When a neutral barium monovacancy (15-fold site) in Ba6Mg7 in #166 (26-atom supercell) is calculated with DFT (PBEsol), the density of states within about 0.4 eV of the Fermi energy is 1.047 states/eV per atom.

When a substitutional cadmium impurity at the tin site (site 2 of 5) in Y2Rh3Sn5 in #36 (Cd doping level: 5%) is calculated with DFT (PBEsol), the density of states within about 0.4 eV of the Fermi energy is 0.451 states/eV per atom.

We ran r2SCAN meta-GGA on a neutral aluminum monovacancy (site 3 of 3) in TiRh4Al5 in #123 (40-atom supercell) and found that its density of states within about 0.4 eV of the Fermi energy is 0.369 states/eV per atom.

When a substitutional zirconium impurity at the yttrium site in MgY2Ag5 in #139 (sublattice concentration 1/8) is calculated with r2SCAN meta-GGA, the density of states within about 0.4 eV of the Fermi energy is 0.553 states/eV per atom.